First-principles data

ordered Sr0.5Ca0.5YAu2Zn2 [#12], +2.4% biaxial strain in (001), no Poisson relaxation
functional: HISS
remark: doubtful: the average over energy may be far from the value at the Fermi level itself, and can even change the other way
N(E) within ~0.4 eV of EF: 0.513 states/eV per atom

CuBiIn4 intermetallic [#123]
functional: optPBE-vdW
N(E) within ~0.4 eV of EF: 0.440 states/eV per atom

Nb10CoRh intermetallic [#12], +1.5% biaxial strain parallel to (100)
functional: PBEsol
N(E) within ~0.4 eV of EF: 0.947 states/eV per atom
E_strained − E_unstrained: 6.254 meV per atom
average of the two in-plane principal stresses (tension taken as positive): 4.031 GPa

ZrMg5 intermetallic [#10]
functional: r2SCAN+rVV10
N(E) within ~0.4 eV of EF: 0.609 states/eV per atom

Ti3Zn2Al intermetallic [#10]
functional: PBEsol+SOC
N(E) within ~0.4 eV of EF: 0.935 states/eV per atom

Rh3Pd3Zn3InGa2 [Cmm2], at 2 GPa
functional: PBEsol
N(E) within ~0.4 eV of EF: 0.340 states/eV per atom

Pd3Pt3Ag2 intermetallic [#10]
functional: PBEsol
N(E) within ~0.4 eV of EF: 1.182 states/eV per atom
polycrystalline shear modulus in the Voigt-Reuss-Hill approximation: 62.82 GPa
Young's modulus E in the Hill approximation: 171.3 GPa
maximum phonon frequency at Γ (simulation cell): 223.9 cm^-1
enthalpy of mixing ΔH_mix from the R-3m end members Pt3Ag and Pd3Ag: -17.60 meV per atom
Poisson's ratio from the Hill-averaged bulk and shear moduli: 0.364

VMo3Cu4Al4 intermetallic [#107]
functional: r2SCAN
N(E) within ~0.4 eV of EF: 0.442 states/eV per atom

Ag2Sb2O7 [#12]
functional: HSE06
N(E) within ~0.4 eV of EF: 0.205 states/eV per atom

platinum tin palladium selenide (Pt2SnPdSe8) [#2]
functional: rev-vdW-DF2
N(E) within ~0.4 eV of EF: 0.272 states/eV per atom

Ba2MgCd3Sb4 [C222]
functional: PBEsol
N(E) within ~0.4 eV of EF: 0.126 states/eV per atom
polycrystalline shear modulus in the Voigt-Reuss-Hill approximation: 15.57 GPa
Young's modulus E in the Hill approximation: 41.29 GPa
maximum phonon frequency at Γ (simulation cell): 224.2 cm^-1
enthalpy of mixing ΔH_mix from the I4/mmm end members BaMg2Sb2 and BaCd2Sb2: -6.174 meV per atom
Poisson's ratio from the Hill-averaged bulk and shear moduli: 0.326

Ni9Cu2Ag intermetallic [#12]
functional: optB88-vdW
N(E) within ~0.4 eV of EF: 1.316 states/eV per atom
spin polarization near the Fermi level: -54.76 %
maximum spin magnetic moment on a single atom: 0.622 μ_B

Ta2Mo3W [Cmmm]
functional: r2SCAN
N(E) within ~0.4 eV of EF: 0.503 states/eV per atom
maximum phonon frequency at Γ (simulation cell): 249.9 cm^-1
enthalpy of mixing ΔH_mix from the Cmmm end members Ta5W and Mo5W: -151.6 meV per atom

Sc3Hf2ZrIr6 intermetallic [#12]
functional: PBEsol
N(E) within ~0.4 eV of EF: 0.545 states/eV per atom
polycrystalline shear modulus in the Voigt-Reuss-Hill approximation: 76.91 GPa
Young's modulus E in the Hill approximation: 204.6 GPa
maximum phonon frequency at Γ (simulation cell): 274.3 cm^-1
enthalpy of mixing ΔH_mix from the Cmmm end members ScHfIr2 and ScZrIr2: 0.475 meV per atom
Poisson's ratio from the Hill-averaged bulk and shear moduli: 0.330

C2H3HgClN [#11]
functional: rVV10
N(E) within ~0.4 eV of EF: 0.109 states/eV per atom

AlAg [Pmmn]
functional: r2SCAN
N(E) within ~0.4 eV of EF: 0.234 states/eV per atom
directionally averaged bare plasma frequency: 6.662 eV
direction-averaged ρλ: 13.20 10⁻¹⁶ Ω m²